Formula	Symmetry	System	Method	Remark	Result
AuMg4Sr(101) surface	Pmma	outermost layer Mg, subsurface Sr	r2SCAN	-	work function φ 3.1 eV
HfNZr3(001) surface	Pmn2_1	outermost layer a half-occupied layer of N, subsurface HfZr3	r2SCAN	-	mean E_surf 2.09 J/m²; mean direction-averaged surface stress (tensile positive) 1.2 N/m
MnSiTa(0001) surface	P-62m	outermost layer Ta3Si, subsurface Mn3Si2	r2SCAN	-	work function φ 4.5 eV
C6H6CuN5	Pmmn	(011) surface, ending in 3 H (out of CuH5) over C, N (out of C2NH), C, C2H (out of C2NH), 2 N, N, half a plane of C, CuH2 (out of CuH5) and C, from the bulk band edges	HSE06	-	ionization energy 4.8 eV
Bi2Ge3O9	P6_3/m	chlorine substitutional on oxygen (ClO), Wyckoff site 6h, x = 0.07, y = 0.8, z = 0.25	r2SCAN with HSE06 band edges	-	unpaired electron count at charge +1 0.00; unpaired electron count at charge 0 1; unpaired electron count at charge -1 0.00
N4SSr8(311) surface	F-43m	outermost layer a half-occupied layer of Sr, subsurface N, 2 Sr, Sr and Sr, from the bulk band edges	r2SCAN+rVV10	-	ionization energy 2.5 eV
spinel In2O4Zn	Fd-3m	tin substitutional on indium (SnIn)	DD-RSH-CAM	-	donor level (+/0) above E_v 4.15 eV; donor level (+/0) below E_c 0.03 eV
La4N2Se3(100) surface	C2/c	outermost layer a half-occupied layer of Se, subsurface Se and La, from the bulk band edges	HSE06	-	ionization energy 6.0 eV
La6MoO12	R-3	Ce on La's site	HSE06	further charges may be stable	donor level (+/0) above E_v 2.80 eV; donor level (+/0) below E_c 0.93 eV
HgMg2Se4Zn	I-42m	zinc on the mercury site (ZnHg), in the growth environment that most promotes this defect	r2SCAN+rVV10 with HSE06 band edges	-	defect formation energy ΔH_D,q (q = +2, E_F = E_V) 1.07 eV; defect formation energy ΔH_D,q (q = 0, E_F = E_V) 0.07 eV
monoclinic HfO2	P2_1/c	complex of an aluminum substitutional on hafnium and a lanthanum substitutional on hafnium (AlHf–LaHf)	PBE0	-	pairing energy (Al_Hf (q = -1) + La_Hf (q = -1) ⇌ (Al_Hf-La_Hf) (q = -2), positive if bound) 0.42 eV
α-As2Te3	-	oxygen substitutional on tellurium (OTe), 4i position, fractional coordinates 0.28, 0, 0.34	r2SCAN+rVV10 with HSE06 band edges	further charges may be stable	transition level (0/2-) above E_v 0.64 eV; transition level (0/2-) below E_c 0.12 eV
F5LiTi	C2/c	lithium self-interstitial (Li_i)	r2SCAN with HSE06 band edges	further charges may be stable; Its formation energy is below zero at every Fermi level, so either the crystal takes up this defect in bulk, or a competing phase that would limit it isn't listed	zero-phonon energy for hole capture at a centre of charge 0 4.42 eV; lattice relaxation energy for hole capture by the 0 charge state 1.44 eV; mean phonon energy E_ph for capture of a hole by the 0 charge state 76 meV; lower bound on the Huang–Rhys factor S for hole capture in charge state 0 19.0; crossing-point barrier for nonradiative multiphonon hole capture by the center in charge state 0 1.54 eV; emission maximum assuming radiative hole capture by a center of charge 0 2.98 eV
As4SiSnZn2	I-4	aluminum substitutional on tin (AlSn)	r2SCAN with HSE06 band edges	-	acceptor level (0/-) above E_v 0.02 eV; acceptor level (0/-) below E_c 1.34 eV
B6As	R-3m	S on As's site, in the growth that favours it most	r2SCAN with HSE06 band edges	-	energy of defect formation with the Fermi level at the gap centre 1.21 eV
O6SbScSr2(010) surface	P2_1/c	outermost layer 2 O, subsurface Sr2ScSbO2	r2SCAN	-	vertical relaxation of surface oxygen (negative towards the centre of the slab) -0.29 Å
wolframite-type O4ScTa	-	oxygen-site vacancy (VO), Wyckoff position 4g (0.28, 0.39, 0.06), chemical potential limit giving the lowest defect formation energy	r2SCAN with HSE06 band edges	further charges may be stable	defect formation energy ΔH_D,q (q = +2, E_F = E_V) -5.62 eV; defect formation energy ΔH_D,q (q = +1, E_F = E_V) -1.96 eV; defect formation energy ΔH_D,q (q = 0, E_F = E_V) 2.03 eV; defect formation energy ΔH_D,q (q = -1, E_F = E_V) 7.11 eV
As2BaCo2O8	R-3	-	r2SCAN+U	-	As–O nearest-neighbor distance 1.66 Å; Co–O nearest-neighbor distance 2.08 Å; Ba–O nearest-neighbor distance 2.94 Å
alpha-BeO	-	beryllium-site vacancy (VBe)	HSE06	-	luminescence band width at 300 K for capture of an electron by the defect with charge -1 0.88 eV
Ca2NiO6Ru(001) surface	C2/m	outermost layer a half-occupied layer of Ni, subsurface O, from the bulk band edges	r2SCAN	-	ionization energy 4.5 eV
ZnSc2O4	Fd-3m	Sc vacancy	r2SCAN with HSE06 band edges	-	zero-phonon energy for electron capture at a centre of charge -2 2.93 eV; relaxation energy for electron capture in charge state -2 1.10 eV; mean phonon energy E_ph for capture of an electron by the -2 charge state 54 meV; lower limit of the Huang-Rhys parameter for electron capture at q = -2 20.2; classical CC-diagram barrier to nonradiative electron trapping by a defect of charge -2 0.76 eV; vertical emission energy for radiative electron capture by the -2 state 1.83 eV
Co0.254Al0.746	Fm-3m	random alloy	r2SCAN	The cell didn't keep the structure that is given, since its atoms moved up to 2.0 Å from their sites and it was strained by 9%, so its values are those of a distorted form	average magnitude of the local Co spin moment (atomic spheres) 0.33 Bohr magnetons
CdMg2Se4Zn	I-42m	cadmium-site vacancy (VCd), in the growth environment that most promotes this defect	r2SCAN+rVV10 with HSE06 band edges	-	energy of defect formation with the Fermi level at the gap centre 1.75 eV
CuMnO3SSr2(001) surface	P4/nmm	outermost layer O, subsurface Sr	r2SCAN	-	work function φ 2.9 eV